First-principles data

non-crystalline GeSe, reaction Ge-Se + CH3OH → Ge-OCH3 + H-Se of one molecule with one Ge-Se bond, at one 2.42 Å bond picked as typical, with the attacked Ge bonded to 3 Se and 1 Ge, and the leaving Se to 2 Ge at an angle of 93° to the bond, in the product; r²SCAN+rVV10 (remark: a learned potential made the glass; other bonds change too); net Bader charge of the germanium atom under attack: 0.97 e; net Bader charge on the departing Se: -0.18 e; partial charge (Bader) on the molecule's O: -1.21 e; Bader charge on the transferred H atom: -0.06 e
non-crystalline GeSe₂, reaction Ge-Se + H2 → Ge-H + H-Se of one molecule with one Ge-Se bond, reaction product at one 2.53 Å bond chosen for a low-energy saddle point, where the attacked Ge had 3 Se neighbours and the leaving Se had 2 Ge, its other bond lying at 89° to this one; r²SCAN+rVV10 (remark: a learned potential made the glass); net Bader charge of the germanium atom under attack: 0.96 e; net Bader charge on the departing Se: -0.16 e; Bader charge of the molecule's attacking hydrogen: -0.26 e; Bader charge on the transferred H atom: -0.04 e